DFT results

Within r2SCAN+rVV10, SrCaMgSbAs in #36 is found to have a dE_g/dP of -62.3 meV/GPa, a calculated band gap volume deformation potential of 2.67 eV, a calculated derivative of the smallest direct gap with respect to ln V of 2.12 eV and a bulk modulus of elasticity of 42.8 GPa. CdSnSCl2 in Cmcm was studied in r2SCAN+rVV10, where its dE_g/dP equals -41.2 meV/GPa, its calculated band gap volume deformation potential equals 1.16 eV, its calculated derivative of the smallest direct gap with respect to ln V equals 2.24 eV and its bulk modulus of elasticity equals 28.2 GPa.